First-principles data

Sr3Ta2O8 (R-3m)
functional: HSE06
energy at which optical absorption first reaches 10 per micrometre: 7.184 eV
R(589 nm): 8.553 %
n(589 nm): 1.827
589 nm extinction coefficient: 0.000
n(193 nm): 2.242